r2SCAN run on rhombohedral Rh₂ZnTe (rhodium zinc telluride) (R3̄m), (112̄3) facet finished: surface energy = 1.0 J m⁻²
r2SCAN run on cubic Os₂ZrSi (osmium zirconium silicide) (Fm3̄m) finished: E_f = -0.4 eV/atom